GeH3AsO6 in P1 by r²SCAN+rVV10 -> enthalpy of formation -1.34 eV per atom
RuSb2Te in P-1 by HSE06 -> calculated minimum direct band gap 0.57 eV [expt.: RuSb2Te (skutterudite, Im-3): band gap 1.2 eV]
Ge3N4 in C2/m by r2SCAN -> density ρ 6.15 g/cm³, E_hull (compound itself excluded from the hull) 192 meV/atom, atomization energy per atom 4.37 eV per atom [expt.: Ge3N4 (hexagonal): density 5.25 g/cm³ (powder, 298 K)]
CuHg2InSe4 in Cm by HSE06 -> calculated band gap 0.24 eV